Calculated properties

O-vacancy defect near the interface of an amorphous La2O3 film on amorphous SiO2, at a depth of 2.4 Å in amorphous La2O3 from interface 1 | DFT-r2SCAN (remark: one site in one model; a lower structure may be missing; the same calculation in HSE06 missed its lab check) | (+2/+1) charge transition level above the a-La2O3 VBM 2.47 eV